When one H2 molecule in hydrogenated amorphous silicon carbonitride (SiCN:H) with 39% H (modelled as Si36N22C28H54) (at one cell's lowest site, centred 2.59 Å from the nearest atom of the undisturbed glass, closest contact H to H 2.61 Å) is calculated with PBE0-D3(BJ) on r2SCAN+rVV10 geometries (remark: not checked against measurements; the glass is a bond-switching model), the energy of solution from the gas phase (negative if energetically favourable) is -0.16 eV. We ran RPBE on r2SCAN geometries on Mn on N's site in TiN (Fm-3m) (remark: not checked against measurements) and found that its solution energy of Mn relative to bulk Mn and N2 is 6.78 eV. When one In interstitial in porous carbon-doped oxide (SiCOH) with a methyl-to-Si ratio of 2/3 (charge q = +1, E_F − E_VBM = E_g/2, mean of the per-cell minimum-energy sites) is calculated with DFT-r2SCAN (remark: not checked against measurements; the glass is a bond-switching model), the solution energy relative to bulk In is 0.97 eV and the E_sol vs. isolated In atom is -1.42 eV. We ran RPBE on r2SCAN geometries on substitutional Al on the Nb site (Al_Nb) in hexagonal N1 Nb1 (P-6m2, hexagonal) (chemical-potential range limited by precipitation of the pure elements or by vacancies forming spontaneously, without other compounds as competing phases) (remark: not checked against measurements) and found that its heat of solution of bulk aluminum at the Nb-rich limit is 2.40 eV and its heat of solution of bulk aluminum at the N-rich limit is 0.49 eV. When N at an interstitial site (N_i) in cubic C1 Ta1 (Fm-3m, cubic) (lowest-energy site, N coordinated by 1 C, N from NH3 with H2 released) is calculated with DFT-r2SCAN (remark: not checked against measurements), the E_sol (no ZPE) is 4.89 eV and the solution energy E_sol including zero-point energy is 4.51 eV. We ran PBE0-D3(BJ) on r2SCAN+rVV10 geometries on one He atom in non-crystalline HfAl2O5 (energetically preferred site in one glass model, centered 2.28 Å from the nearest atom of the unperturbed network, closest approach He–O at 2.36 Å) (remark: not checked against measurements; a learned potential made the glass) and found that its energy of solution from the gas phase (negative if energetically favourable) is 0.28 eV. We ran DFT-r2SCAN on Cu interstitial in a-SiOCN with 11% H (defect charge 0, energetically preferred site of each cell, arithmetic mean over cells) (remark: not checked against measurements; the glass is a bond-switching model) and found that its solution energy relative to bulk Cu is 2.02 eV and its E_sol vs. isolated Cu atom is -1.88 eV. When an W atom inserted into amorphous W36Si14N50 (optimized from starting points in the largest free-volume pockets, avg. over sites) is calculated with PBEsol on r2SCAN geometries (remark: not checked against measurements; a learned potential made the glass; the glass settled further at some sites), the solution energy relative to bulk W is 0.17 eV.